Computed values

Formula	Symmetry	Case	Functional	Calculated energy gap [eV]	experiment
ScRbO2	P63/mmc, hexagonal	-	HSE	2.32	-
HgZn4S5	I-4, tetragonal	-	DD-r2SCANH+SOC	2.92	-
MgY2Cu	Cmmm, orthorhombic	-	r2SCAN+rVV10	0.00	-
MnAg2	P4/nmm	on the lattice of TiAg2	HSE	0.00	-
β-gallia	C2/m, monoclinic	at 15 GPa	HSE	4.72	Ga2O3 (C2/m) at ambient pressure: band gap 4.8 eV
SiO2 (silicon dioxide)	C2, monoclinic	-0.8% biaxial strain in the (010) plane	GW (G0W0 from HSE06)	9.25	unstrained SiO2 (phase not stated): band gap 9.0 eV (300 K)
MgO	P63/m	-	DD-RSH-CAM	7.28	MgO (Fm-3m): band gap 7.67 eV (ground-state structure, not zinc-blende; at Γ)
ScInO3	P63/mmc, hexagonal	-	HSE	3.56	-